RPBE//rev-vdW-DF2 predicts that the reaction SiH2SiH2* → 2 SiH2* on Si-terminated C49-TiSi2(021) (axes a < c < b) (remark: not checked against measurements) has a reaction energy (each species adsorbed separately) of 0.53 eV.
optB88-vdW//rev-vdW-DF2 gives the reaction CH2N* → HCN* + H* on Al-terminated RuAl(100) (remark: not checked against measurements) a reaction energy (each species adsorbed separately) of 0.36 eV.
rev-vdW-DF2 predicts that the surface dissociation step Al(C2H5)Br2* + * → Al(C2H5)Br* + Br* on Al/Sc-terminated Al3Sc(111) (remark: this method puts whole depositions too far uphill) has a reaction energy (each species adsorbed separately) of -0.11 eV.
rev-vdW-DF2 predicts that dissociation of adsorbed CH3N into CH2N* and H* on Si-terminated Mo3Si(110) (remark: not checked against measurements) has a reaction energy (each species adsorbed separately) of 0.51 eV.
r2SCAN+rVV10 gives the reaction C4H12NSi* + H2 → C4H13NSi + H* at a full inhibitor layer of bis(dimethylamino)dimethylsilane (bound by SiMe2(NMe2)2 + H* → SiC4H12N* + C2H7N; 1.7 per nm²) on amorphous HfO2 with 6.7×10¹⁴ OH/cm² (supercell area of 1.19 nm²) (remark: this method missed its lab check on layers' densities and losses; one patch of a glass that a learned potential made) a reaction energy (from the separated reactants to the separated products) of 2.02 eV.
HSE06-D3(BJ)//r2SCAN+rVV10 gives the reaction C4H7O2* + H* → C3H8 + CO2* at a full inhibitor layer of butanoic acid (bound by nPrCOOH + OH* → C4H7O2* + H2O; 4.5 per nm²) on amorphous Al2O3 with 7.2×10¹⁴ OH/cm² (supercell area of 1.11 nm²) (remark: r2SCAN+rVV10 missed its lab check on layers' densities and losses; a product that is written as adsorbed lies loose; one patch of a glass that a learned potential made; other bonds change too; the slab has a lower form) a reaction energy (to the adsorbed products) of 0.74 eV, a reaction energy (to the separated products) of 0.92 eV and a desorption energy of the gaseous product of 0.18 eV.
r2SCAN+rVV10//rev-vdW-DF2 gives the reaction CH2CH(CH)O* → CHCH(CH)O* + H* on Ir(211) (remark: not checked against measurements) a reaction energy (each species adsorbed separately) of -0.46 eV.
HSE06-D3(BJ)//r2SCAN+rVV10 predicts that the reaction [C2F3O2]* + Hf(NMe2)4 → NMe2* + [C2F3O2]Hf(NMe2)3 (Hf(NMe2)4 = tetrakis(dimethylamido)hafnium) at a full inhibitor layer of CF3COOH (bound by CF3COOH + NH2* → C2O2F3* + NH3; 3.4 per nm²), less one molecule per cell, on NH2/NH-terminated amorphous Si3N4 (4.3 NH2/nm², 4.3 NH/nm²) (supercell area of 1.16 nm²) (remark: not checked against measurements; its edge-sharing tetrahedra may be unusually reactive; one patch of a glass that a learned potential made; the slab has a lower form) has a reaction energy (from the separated reactants to the adsorbed products) of -1.33 eV and a reaction energy (from the separated reactants to the separated products) of -0.82 eV.